Simulation summary

## pair of neutral Cl and Ba atoms in vacuum, lowest-lying state found, classical elastic scattering, repulsive part of the interaction, vs. relative kinetic energy
scalar-relativistic r²SCAN results
remark: not checked against measurements
momentum-transfer cross section at 100 eV: 4.90 Å²
momentum-transfer cross section at 300 eV: 2.89 Å²
momentum-transfer cross section at 1000 eV: 1.41 Å²
momentum-transfer cross section at 3000 eV: 0.680 Å²

## AsH3 precursor or reactant on an unpassivated β-Ga2O3(010) surface, coverage 0.73 per nm², reacted: split into AsH2 (on Ga) and H (on O), 1 As-H bond opened
r²SCAN+rVV10 results
remark: not checked against measurements; the surface is metastable, as it has a lower form; other products may be lower
energy change on reactive adsorption of the gas-phase molecule (negative if exothermic): -2.36 eV

## Ta2N in P-31m, H migration by the interstitial mechanism
PBEsol on rescaled r²SCAN geometries results
remark: not checked against measurements; reaching this path from the most stable site may cost more
migration energy for three-dimensional diffusion excluding zero-point energy: 0.94 eV
migration energy Em for three-dimensional diffusion including r2SCAN ZPE: 1.03 eV

## [010]-tilt symmetric (103) grain boundary in MoSi2 (C11b structure)
LAK + Landauer transport results
remark: the same calculation in r2SCAN missed its lab check on pure metals' clean boundaries; sensitive to the cell, as the crystal has few channels
RA product: 9.60 fΩ m²
mean electron reflectivity: 53.8 %
G/A (Landauer): 0.05602 ×10¹⁵ S/m²

## SiF2 on the (321) surface of molybdenum
r²SCAN+rVV10//rev-vdW-DF2 results
remark: the same calculation in rev-vdW-DF2 missed its lab check on binding energies
harmonic-oscillator adsorption free energy at 10 Pa, 200 °C: -2.24 eV
harmonic-oscillator adsorption free energy at 10 Pa, 300 °C: -1.98 eV
harmonic-oscillator adsorption free energy at 10 Pa, 400 °C: -1.73 eV

## interstitial H in amorphous In-Ga oxide (In:Ga = 2:1), 180-atom sample no. 7
r²SCAN + transition-state theory results
remark: a learned potential made the glass; the activation energy is too high, to judge by measurements
defect diffusivity at 100 °C in charge state +1, as log10(D in cm²/s): -19.0
defect diffusivity at 200 °C in charge state +1, as log10(D in cm²/s): -15.4
defect diffusivity at 300 °C in charge state +1, as log10(D in cm²/s): -13.1
defect diffusivity at 400 °C in charge state +1, as log10(D in cm²/s): -11.5

## a-InGaZnO (In:Ga:Zn = 2:2:1), Zn atom (bonded to 4 O; 3.35 Å from the defect) at interstitial H (charge +1; as a hydroxyl; nearest metals Ga at 2.2 Å, Ga at 2.5 Å, Ga at 2.7 Å, In at 2.8 Å and Ga at 3.3 Å)
r2SCAN results
remark: not checked against measurements; a learned potential made the glass; without the cell's charged background, about 0.2 eV higher per unit of positive charge; with the core hole its sign may differ
initial-state Zn 1s core-level binding energy shift relative to the Zn average in the defect-free film: 0.07 eV
initial-state Zn 1s core-level binding energy shift relative to the same atom in the defect-free structure: 0.11 eV

## O_i in amorphous InGaZnO4 with a low mass density of 5.53 g/cm³, at a site where it rests at charge 0 as a peroxide ion, with O bonded to Zn at 2.06 Å, Ga at 2.23 Å, In at 2.43 Å, and O bonded to Zn at 2.03 Å, In at 2.19 Å, Fermi level at the conduction band minimum, against ½O2
HSE06 (relaxed in HSE06) results
remark: a learned potential made the glass; not checked against measurements, and a related check on crystals missed; one site in one model
E_form, charge state -1: -0.06 eV
E_form, charge state -2: -1.03 eV

## 4-atom Sn cluster on the bare α-Al2O3(0001) surface, most stable structure located, not reacted with the substrate
PBEsol results
remark: the same calculation in r2SCAN+rVV10 missed its lab check; the program warned about an electronic state; the flat form isn't level
per-atom atomisation energy of the adsorbed cluster into gas-phase atoms, leaving the clean slab: 3.12 eV

## HBr/H(1 ML, fcc)/Ru(0001), molecularly adsorbed at 0.99 per nm²
r²SCAN+rVV10 results
E_def(surface): 0.00 eV
E_def(adsorbate): 0.00 eV
interaction energy between the distorted adsorbate and distorted surface: -0.21 eV
ΔEc,nl on adsorption (nonlocal dispersion term): -0.13 eV
adsorption ΔZPE: 0.01 eV
top harmonic vibrational wavenumber of the adsorbate: 2435 1/cm

## a-InGaZnO (In:Ga:Zn = 2:1:1), In atom (bonded to 6 O at 2.07 to 2.54 Å), defect-free, melt-quenched sample 3
LAK on r²SCAN geometries results
remark: such values missed their lab check, which had only other elements; a learned potential made the glass
¹¹⁵In nuclear quadrupole coupling constant (C_Q): -300 MHz

## CH3OH* dissociation to CH3* + OH* on Al3Ti(110)-Al
harmonic transition-state theory on optB88-vdW//rev-vdW-DF2 results
remark: the same calculation in rev-vdW-DF2 missed its lab check on barriers
log10(kf/s⁻¹) at 200 °C: 3.0
log10(kf/s⁻¹) at 300 °C: 4.9
log10(kf/s⁻¹) at 400 °C: 6.2
log10 of the reverse rate coefficient in s⁻¹ per surface site at 300 °C, for unit coverages of the reacting species: -8.2
log10 of the probability of reaction per surface impingement from the gas at 300 °C: -5.4

## titanium monoaluminide in P4/mmm, one P atom captured by the Al monovacancy
r2SCAN results
remark: not checked against measurements; run without spin, though r2SCAN would give the crystal moments
common logarithm of the vacancy content per matrix atom that puts half of the P in P–vacancy complexes at 100 °C: -62.3
common logarithm of the vacancy content per matrix atom that puts half of the P in P–vacancy complexes at 400 °C: -35.2
common logarithm of the vacancy content per matrix atom that puts half of the P in P–vacancy complexes at 800 °C: -22.6

## pristine TiN (100) facet, surface Ti atom (bonded to 5 N, and to F of the adsorbate; 0.1 Å above the adsorbate-free surface's top heavy atom; one of 3 alike) beside reacted NF3 (split into N (on N and Ti) and 3 × F (on Ti)), at a coverage of 0.86/nm²
PBEsol ΔSCF on r²SCAN+rVV10 geometries results
remark: its lab check passed, but had no case like this; its calibration, in a metal, may not carry over; other products may be lower
Ti 2p3/2 core-level binding energy (CLBE, Fermi-level reference, aligned to one measured peak): 455.59 eV

## clean Si(001)-2x1, Ge top layer, reaction GeH4(g) → GeH3* + H* (dissociative adsorption) at the two atoms of one dimer (bare Ge and bare Ge), surface cell area 2.36 nm²
RPBE//r²SCAN+rVV10 results
remark: r2SCAN+rVV10 missed its lab check on barriers
activation energy with respect to the adsorbed reactant: 0.71 eV
ΔETS with reactants at infinite separation as reference: 0.74 eV
activation energy for the back reaction: 1.77 eV
overall kinetic barrier (largest cumulative energy climb between any state and a later one): 0.74 eV

## asymmetric 35.4° grain boundary (1 -4 1)/(-11 -4 5) (Σ27) in CsCl-type RhAl
r2SCAN results
remark: not checked against measurements
grain boundary energy: 1.76 J m⁻²

## clean tungsten (110) surface, reaction Mo(PhEt)2 → C16H19Mo* + H* (by C-H scission; Mo(PhEt)2 = bis(ethylbenzene)molybdenum) at a full inhibitor layer of butanethiol (bound by BuSH → C4H9* + S* + ½ H2; 2.7 per nm²), at a gas pressure of 10 Pa, in a 1.48 nm² simulation cell
transition-state theory on r²SCAN+rVV10 results
remark: not checked against measurements; a structure isn't fully relaxed; an unconfirmed saddle; the inhibitors move aside, over an unknown barrier; with estimated vibrations
log10 of the reaction probability per surface collision at 250 °C: -10.2

## N vacancy in the near-interface region of Si3N4 on polar-face GaN, 3.3 Å into the GaN from interface 2, the N face, (000-1), of GaN against Si3N4, at a site bonded to 4 Ga, Fermi level at the VBM of GaN, against N2 molecules
r2SCAN results
remark: one site in one model; not checked against measurements
E_form(q = +3): 1.34 eV
E_form(q = +2): 1.43 eV
E_form(q = +1): 1.53 eV
E_form(q = 0): 3.78 eV
E_form(q = -1): 6.18 eV

## gaseous Mo(NtBu)F⁺, triplet, cation of: (tert-butylimido)fluoromolybdenum
ωB97X-D3(BJ) results
Hirshfeld charge on Mo: 1.04 e
Hirshfeld charge on the NtBu ligand: 0.18 e
Hirshfeld charge on F: -0.22 e
Hirshfeld spin on Mo: 2.05
Hirshfeld spin on the t-butylimido ligand: -0.14
Hirshfeld spin on F: 0.09

## second transition state in the aqueous cleavage of the Si-O bond of Si(CH3)3-OSiH3 (a cluster model of a low-k organosilicate) by acetic acid, 3 further explicit waters, etchant at 1 mol/L, associative path; at this point: Si-O breaks and H transfer
B3LYP-D4/C-PCM results
silicon–oxygen separation along the bond to the leaving group: 1.969 angstrom
absolute value of the imaginary frequency: 208 1/cm

## gas-phase protolysis Rh(cod)Cp + CH3OH → Rh(CH3O)(cod) + CpH, cod: 1,5-cyclooctadiene
ωB97X-D3(BJ) results
entropy of reaction at 298 K and 1 bar: 10.0 J/(mol K)
ZPE contribution to the enthalpy of reaction: -6.3 kJ/mol

## alpha-quartz SiO2 in P3221, Ge on Si's site next to interstitial O, charge +1, spin 1/2, about C1 symmetry, nucleus: O with 2 Si at 1.59 to 1.63 Å, 3.17 Å from the atom with the most spin
PBEsol on HSE06 geometries results
isotropic ¹⁷O HFCC: -7.10 MHz
¹⁷O anisotropic HFCC A_aniso (A∥ = A_iso + 2A_aniso): -6.55 MHz
¹⁷O CQ: -4.54 MHz
spin-up minus spin-down electron count in the atom's Voronoi cell: 0.038 electrons

## m-phase ZrO2(010) film between TiN(001) contacts with 5.5 added oxygen atoms per square nanometer, O atom (bonded to 1 Ti at 1.98 Å and 2 Zr at 2.08 to 2.17 Å; 0.9 Å from the defect's centre; 2.0 Å into the monoclinic ZrO2(010) from the electrode's outer plane) at an O vacancy (2.0 Å into the monoclinic ZrO2(010) from the electrode's outer plane) in a stack
r²SCAN ΔSCF results
remark: atoms' shifts narrowly missed their lab check; one small model of the interface; includes a wider rearrangement of the stack; atoms move off their sites; the defect has rebonded away from its first site; the oxide's binding energies are probably too high
O 1s core-electron binding energy (CEBE) from the Fermi level, with one-line calibration to experiment: 530.31 eV

## gas-phase electron-impact dissociative ionization InS + e⁻ → S⁺ + In + 2e⁻
r²SCAN-D4//ωB97X-D3(BJ) results
remark: not checked against measurements
0 K thermochemical threshold energy: 13.60 eV

## near-surface diffusion of atomic C into the Rh(111) slab, C areal density 1.8 nm⁻², from the energetically preferred site in the top 2.15 Å to that 2.15–4.3 Å below the surface
rev-vdW-DF2 results
Ea (overall, without ZPE): 2.60 eV
zero-point energy (ZPE) contribution to the activation barrier: 0.01 eV
pre-exponential factor k0 of the rate coefficient at 300 °C: 6e+12 s⁻¹

## ionizing electron–molecule collision e + Ga(OSiH3) → SiH3O + Ga⁺ + 2e in the gas phase
r²SCAN-D4//ωB97X-D3(BJ) results
remark: not checked against measurements
0 K thermochemical threshold energy: 11.06 eV

## bare m-HfO2(-111) surface, one impact of a neutral 25 eV Ar atom, incident along the normal, aimed at a point 0.1 Å from the highest atom, which is O, on a line that passes 0.10 Å from O at the top and 1.82 Å from Hf 0.9 Å below the top, slab at 0 K, at the moment of the greatest force on the projectile
RPBE on r²SCAN geometries results
remark: not checked against measurements; one trajectory, not a mean
potential energy relative to the slab at rest and the projectile at infinity: 10.36 eV

## W(CO)6 adsorbed on the β-Si3N4(0001) surface bearing 6.0 F and 6.0 NH groups per nm², molecularly adsorbed at 0.67 per nm²
r²SCAN+rVV10 results
E_def(surface): 0.00 eV
E_def(adsorbate): 0.00 eV
interaction energy between the distorted adsorbate and distorted surface: -0.55 eV
ΔEc,nl on adsorption (nonlocal dispersion term): -0.34 eV

## amorphous In-Ga-Zn oxide (In:Ga:Zn = 3:1:1), In atom (neighbours O at 2.12, 2.30, 2.30, 2.35 and 2.35 Å; H at 1.74 Å; nearest metal In at 3.01 Å; 1.74 Å from the defect) at interstitial H (charge -1; as H on metal; nearest metals In at 1.7 Å, In at 2.1 Å, In at 3.1 Å, In at 3.5 Å and Ga at 4.0 Å)
HSE06 on r²SCAN geometries results
remark: such values missed their lab check, which had only other elements; a learned potential made the glass; usually not the lowest form at this charge; includes a lasting rearrangement of the glass
¹¹⁵In nuclear quadrupole coupling constant (C_Q): -452 MHz
asymmetry parameter η of the electric field gradient tensor: 0.29

## MnP-type nickel monosilicide in Pnma, Sc(Ni)
PBEsol results
remark: not checked against measurements
algebraically smallest eigenvalue of Pij, the elastic dipole tensor (positive if the crystal expands): 13.7 eV
P2, elastic dipole tensor eigenvalue with P1 ≤ P2 ≤ P3 (positive for expansion): 14.9 eV
largest principal value of the elastic dipole tensor (positive for lattice expansion): 15.5 eV

## perovskite SrTiO3, (111) film at -0.5% biaxial strain, space group P-1, pseudocubic axes a ≤ b ≤ c
PBEsol on r²SCAN+rVV10 geometries results
remark: not checked against measurements; its symmetry isn't settled
average Born effective charge of O along the a axis: -3.27 e
average Z*bb(O): -3.28 e
mean Born effective charge Z*cc of O: -3.29 e

## polar orthorhombic (Pca21) Hf0.5Zr0.5O2 with Ge on 6.25% of the cation sites, (001)-oriented film at +1% biaxial strain, single Hf15Zr15Ge2O64 special quasirandom structure
r²SCAN+rVV10 results
remark: not checked against measurements
lattice constant a: 5.330 angstrom
b lattice parameter: 5.068 angstrom
c-axis lattice parameter: 5.023 angstrom